Computed values

formula  symmetry  system  method  remark  result
CsAg2Bi  Pmmn  on the lattice of CsNa2Bi  PBEsol  -  D(E) averaged from about 0.4 eV below to about 0.4 eV above EF 0.242 states/eV per atom; max. Γ phonon freq. (computed cell) 134.3 1/cm
Ca2LaAl9  R-3m  -  LDA  -  D(E) averaged from about 0.4 eV below to about 0.4 eV above EF 0.456 states/eV per atom
In2Ga3BSb6  Pmm2  -  vdW-DF3-opt2  -  D(E) averaged from about 0.4 eV below to about 0.4 eV above EF 0.104 states/eV per atom
Y3ZnAlIn  I4/mmm  -  SG4  -  D(E) averaged from about 0.4 eV below to about 0.4 eV above EF 0.587 states/eV per atom; enthalpy of mixing ΔH_mix from the P4/mmm end members Y3ZnAl2 and Y3ZnIn2 9.861 meV per atom
KBaSrLa3Ca6  I4mm  -  HSE06  -  D(E) averaged from about 0.4 eV below to about 0.4 eV above EF 1.098 states/eV per atom; enthalpy of mixing ΔH_mix from the I4mm end members Ba2SrLa3Ca6 and K2SrLa3Ca6 12.46 meV per atom
Ti6W3Ni2Pd  Immm  -  PBEsol  -  D(E) averaged from about 0.4 eV below to about 0.4 eV above EF 0.656 states/eV per atom; Voigt–Reuss–Hill shear modulus 84.20 GPa; polycrystalline Young's modulus (Hill) 220.4 GPa; max. Γ phonon freq. (computed cell) 307.6 1/cm; enthalpy of mixing ΔH_mix from the Fm-3m end members Ti2WNi and Ti2WPd 1.908 meV per atom; νH 0.309
Ti8Mo2NiPt  I4/mmm  -  OFR2  -  D(E) averaged from about 0.4 eV below to about 0.4 eV above EF 1.323 states/eV per atom
TiNbN  P4/nmm  -  HSEsol  -  D(E) averaged from about 0.4 eV below to about 0.4 eV above EF 0.355 states/eV per atom
Ir3S8  R-3  -  LDA  -  D(E) averaged from about 0.4 eV below to about 0.4 eV above EF 0.268 states/eV per atom
CPb3  P3m1  -  WC  -  D(E) averaged from about 0.4 eV below to about 0.4 eV above EF 0.409 states/eV per atom
Pt2CuAl  P4/mmm  -  OFR2  -  D(E) averaged from about 0.4 eV below to about 0.4 eV above EF 0.214 states/eV per atom
InSb  Cmcm  +2.4% biaxial strain in the (010) plane  PBEsol  doubtful: it relaxed to a cell whose proportions differ from the given one's by over 8%  D(E) averaged from about 0.4 eV below to about 0.4 eV above EF 0.397 states/eV per atom; E(ε) − E(0) 9.602 meV per atom; mean in-plane stress σ∥ (positive = tensile) 1.980 GPa
BaCu2  Cmmm  -  r2SCAN  -  D(E) averaged from about 0.4 eV below to about 0.4 eV above EF 0.435 states/eV per atom; max. Γ phonon freq. (computed cell) 155.5 1/cm
Pd3Ag2AuO6  P2/m  -  HSE06  -  D(E) averaged from about 0.4 eV below to about 0.4 eV above EF 0.239 states/eV per atom; max. Γ phonon freq. (computed cell) 634.3 1/cm; enthalpy of mixing ΔH_mix from the Pmmm end members PdAgO2 and PdAuO2 -57.55 meV per atom
B2 LuZn  Pm-3m  -  HSE06  -  D(E) averaged from about 0.4 eV below to about 0.4 eV above EF 0.540 states/eV per atom; max. Γ phonon freq. (computed cell) 140.6 1/cm
Sc6AlFeO2  Fm-3m  -  HSE06  -  D(E) averaged from about 0.4 eV below to about 0.4 eV above EF 0.389 states/eV per atom; spin polarization P close to the Fermi level -29.56 %; largest local magnetic moment (spin contribution) 3.199 μ_B
Nb6Mo2WPt3  Immm  -  PBEsol  doubtful: the cells may differ in a second way, such as a distortion that only some of them made, so their differences needn't come from the stated change  D(E) averaged from about 0.4 eV below to about 0.4 eV above EF 1.021 states/eV per atom; max. Γ phonon freq. (computed cell) 227.3 1/cm
LaZnCd  P6_3/mmc  -  LDA+SOC  -  D(E) averaged from about 0.4 eV below to about 0.4 eV above EF 0.883 states/eV per atom
V3Ag2  Fmmm  -  LDA  -  D(E) averaged from about 0.4 eV below to about 0.4 eV above EF 0.838 states/eV per atom
Mn3WB8  Fmmm  -  optB88-vdW  -  D(E) averaged from about 0.4 eV below to about 0.4 eV above EF 0.520 states/eV per atom; spin polarization P close to the Fermi level 7.74 %; largest local magnetic moment (spin contribution) 2.696 μ_B
AgCuTl2Se4  I-42m  -  TPSS  -  D(E) averaged from about 0.4 eV below to about 0.4 eV above EF 0.224 states/eV per atom
Ir3Se8  R-3  -  r2SCAN  -  D(E) averaged from about 0.4 eV below to about 0.4 eV above EF 0.346 states/eV per atom; Voigt–Reuss–Hill shear modulus 63.39 GPa; polycrystalline Young's modulus (Hill) 156.1 GPa; elastic constant C11 177.2 GPa; elastic constant C12 53.96 GPa; elastic constant C13 65.02 GPa
Ca2NiIn  P4/mmm  -  r2SCAN  -  D(E) averaged from about 0.4 eV below to about 0.4 eV above EF 0.624 states/eV per atom; max. Γ phonon freq. (computed cell) 208.8 1/cm
Co8Al3C  P422  on the lattice of W8Al3C  PBEsol+SOC  -  D(E) averaged from about 0.4 eV below to about 0.4 eV above EF 1.475 states/eV per atom; largest local magnetic moment (spin contribution) 1.477 μ_B; maximum absolute local orbital moment 0.099 μ_B
Ta3IrNi2  P4/mmm  -  HSE06  -  D(E) averaged from about 0.4 eV below to about 0.4 eV above EF 0.688 states/eV per atom
CrNiSe2  P-31m  -  PBEsol  not the ground state  D(E) averaged from about 0.4 eV below to about 0.4 eV above EF 0.714 states/eV per atom; spin polarization P close to the Fermi level 16.02 %; Voigt–Reuss–Hill shear modulus 28.27 GPa; polycrystalline Young's modulus (Hill) 77.40 GPa; elastic constant C11 132.5 GPa; elastic constant C12 80.53 GPa
Ba2Rh4Ge2AsP  Amm2  -  SOGGA  -  D(E) averaged from about 0.4 eV below to about 0.4 eV above EF 0.465 states/eV per atom; enthalpy of mixing ΔH_mix from the I4mm end members BaRh2GeP and BaRh2GeAs 2.074 meV per atom
Co3Ir3Ni2Si4  I-42m  -  vdW-DF3-opt1  -  D(E) averaged from about 0.4 eV below to about 0.4 eV above EF 0.857 states/eV per atom; enthalpy of mixing ΔH_mix from the P-4m2 end members Ir3NiSi2 and Co3NiSi2 25.92 meV per atom
trigonal BaSi2  P-3m1  -  LDA  -  D(E) averaged from about 0.4 eV below to about 0.4 eV above EF 0.363 states/eV per atom
PdPt3S8  P-3m1  -  rVV10  -  D(E) averaged from about 0.4 eV below to about 0.4 eV above EF 0.211 states/eV per atom; max. Γ phonon freq. (computed cell) 324.9 1/cm; enthalpy of mixing ΔH_mix from the P-3m1 end members PdS2 and PtS2 1.484 meV per atom
Re3S5Te  Cm  -  rev-vdW-DF2  -  D(E) averaged from about 0.4 eV below to about 0.4 eV above EF 0.529 states/eV per atom
Ca2IrAgN  P4/mmm  -  PBEsol  -  D(E) averaged from about 0.4 eV below to about 0.4 eV above EF 0.382 states/eV per atom; max. Γ phonon freq. (computed cell) 929.7 1/cm